Calculated properties

With GGA-PBEsol, we obtain for the point defect Va_H^{0} in Ni2H (space group No. 164) (27-atom supercell, Ni-rich conditions) a formation energy E_f of 0.23 eV.
Calculations on the point defect Va_S^{0} (site 1 of 3) in ordered SnS0.75Se0.5Te0.75 (space group No. 156) (36-atom cell, chemical potentials of the pure elements) with HSE06+D3(BJ) (remark: doubtful: it includes the strain energy of another functional's geometry) yield a formation energy E_f of 0.94 eV.